Computed values

compound & system & functional & remark & result \\
\hline
cassiterite (stannic oxide) & Al$_\text{Sn}$-Va$_\text{O}$ complex, charge +2, spin 1/2, about Cs symmetry, nucleus: O with 1 Al at 2.03 Å and 2 Sn at 2.24 to 2.26 Å, with the most spin & hybrid DFT (HSE06) & - & smallest-magnitude principal value of the ¹⁷O hyperfine tensor 73.6 MHz; ¹⁷O HFC principal value A$_{ii}$ (second largest in magnitude) 75.2 MHz; principal component of A(¹⁷O) with the largest absolute value -311 MHz; A$_{iso}$^core(¹⁷O) 112 MHz \\
alpha-gallium(III) nitride & As$_\text{N}$ defect & r²SCAN with HSE06 band edges & not converged with the cell's size; a charge may not be stable; the host's gap may be too narrow & transition level ε(+2/+1) measured from the VBM 0.09 eV; transition level ε(+2/+1) measured down from the CBM 3.13 eV \\
a-InGaZnO$_{4}$ (6.9 OH/nm²) & reaction [C4H9S]* + HfCl4 → Cl* + [C4H9S]HfCl3 at a full inhibitor layer of butanethiol (bound by BuSH + OH* → C4H9S* + H2O; 5.2 per nm²), 1.16 nm² supercell & rev-vdW-DF2//r²SCAN+rVV10 & not checked against measurements; from a constrained structure, not a true saddle; one patch of a glass that a learned potential made; the slab has a lower form & E$_{TS}$ − E(separated reactants) 0.02 eV; activation barrier relative to the adsorbed state 0.22 eV \\
H$_{2}$F$_{3}$⁻-mediated Si–O bond scission in the SiO$_{2}$ model cluster SiF$_{3}$-OSi(OH)$_{3}$ in water & with 3 extra explicit water molecules and 1 M etchant, via an associative route & ωB97M-V/SMD//B3LYP-D4 & this method missed its lab check & third-intermediate (adduct) electronic energy relative to the reactants at infinite separation -129.1 kJ mol⁻¹; electronic energy of the fourth transition state relative to the separated reactants (Si-O breaks and H transfer) -114.0 kJ/mol; electronic energy change from the isolated reactants to the product complex -155.1 kJ mol⁻¹ \\
CHCC adsorbed on the Ru (10-15) facet & - & rev-vdW-DF2 & - & Bader charge on the adsorbate (net) -0.86 e; adsorption-induced work function change at a coverage of one adsorbate per 1.35 nm² -0.12 eV; highest harmonic wavenumber of the adsorbate 3091 1/cm \\
clean Si(111)-2×2 with adatoms & band of the bend of SiH bonded to four Si (2 modes per cell) at the reacting site after the step BH3(g) → BH2* + H* (at an adatom and the nearest rest atom (bare Si and bare Si)), cell area 1.5 nm² & r²SCAN+rVV10 & the product may have lower forms & ν̃_harm of the band's lowest-wavenumber component 570 1/cm; harmonic wavenumber of the highest mode in the band 576 1/cm \\
pair of neutral Tc and Pt atoms in vacuum & zero of energy at infinitely separated atoms, lowest electronic state obtained & scalar-relativistic PBE0 & not checked against measurements; lacks spin-orbit coupling, which matters here & two-body interaction energy at 1.1 Å separation 149.7 eV; two-body interaction energy at 1.2 Å separation 90.92 eV; two-body interaction energy at 1.3 Å separation 54.67 eV; two-body interaction energy at 1.4 Å separation 32.35 eV; two-body interaction energy at 1.5 Å separation 18.66 eV; two-body interaction energy at 1.6 Å separation 10.33 eV \\
gaseous MgH(NMe2) & name: (dimethylamido)hydridomagnesium & binary-encounter-Bethe (BEB) theory on Hartree-Fock orbitals with an ωB97M-V threshold & not checked against measurements & electron-impact total ionization cross section (TICS) at 50 eV 11.2 Å²; electron-impact total ionization cross section (TICS) at 70 eV 11.6 Å²; electron-impact total ionization cross section (TICS) at 100 eV 11.0 Å²; electron-impact total ionization cross section (TICS) at 200 eV 8.49 Å²; electron-impact total ionization cross section (TICS) at 500 eV 4.87 Å²; electron-impact total ionization cross section (TICS) at 1000 eV 2.92 Å² \\